Calculated properties

Task: estimate the r²SCAN+rVV10 result for the trigonal Lu$_{2}$ZrN$_{2}$(0001) surface [P$\bar{3}$m1].
Answer: vacuum work function 4.38 eV

Q: What does r²SCAN+rVV10 give for the orthorhombic InSn$_{2}$Bi(101) surface [Pmmn]?
A: The vacuum work function is 3.99 eV.

Task: estimate the r2SCAN result for the (0001) surface of LiTi2SiO2 [P63/mmc].
Answer: vacuum work function 1.47 eV

Q: What does PBEsol give for the cubic Hf$_{2}$ReZn(110) surface [Fm$\bar{3}$m]?
A: The vacuum work function is 4.37 eV.